Computed values

PBEsol run on Pd5Pt3 (space group I4/mmm) (remark: doubtful) finished: energy of mixing from Pt and Pd in the Fm-3m structure = -26.75 meV/atom
PBE run on Pd3Pt5 (space group #139) (remark: doubtful: it includes the strain energy of another functional's geometry) finished: energy of mixing from Pt and Pd in the Fm-3m structure = -22.19 meV/atom